First-principles data

Calculations on perovskite NaTaO3 ((111) film at +2% biaxial strain, space group P21/c) with DFT-LDA (remark: not checked against measurements) yield a strain energy relative to the stress-free cell of 32.4 meV per formula unit and a mean in-plane stress (positive if tensile) of 4.9 GPa.
With r2SCAN+rVV10, we obtain for perovskite SrTiO3:Ba (4 Ba_Sr per 8 f.u.) (one quasi-random cell, (110) film at 0% biaxial strain, space group Cc) (remark: not checked against measurements; for one orientation of the dopants) a strain energy relative to the stress-free cell of -0.1 meV per formula unit and a mean in-plane stress (positive if tensile) of 0.1 GPa.
Calculations on perovskite SrTiO3:Ca (4 Ca_Sr per 8 f.u.) (model: one quasi-random cell, film orientation: (111), biaxial strain: +2%, space group: P1) with r2SCAN+rVV10 (remark: not checked against measurements; the perovskite cell's tilts and polarity may come from its cation order) yield a strain energy relative to the stress-free cell of 53.7 meV per formula unit.
Calculations on perovskite-type LaLuO3 (coherently strained (111) film, biaxial ε∥ = +2%, P21/c symmetry) with GGA-PBEsol (remark: not checked against measurements) yield a strain energy relative to the stress-free cell of 30.7 meV per formula unit and a mean in-plane stress (positive if tensile) of 3.8 GPa.